{"formula": "dried amorphous SiO2 surface with strained, exposed Si and a free OH density of 1.4 nm⁻²", "case": "reacted ZrCl4 (split into Cl3Zr (on O) and Cl (on Si)), coverage 0.69 × 10¹⁴ cm⁻²", "xc": "r2SCAN on r2SCAN+rVV10 geometries", "remark": "one small patch, and a learned potential made the glass; the surface is metastable, as it has a lower form; other products may be lower", "adsorption-induced vacuum level shift ΔE_vac (relative to the surface without adsorbate) [eV]": 0.02}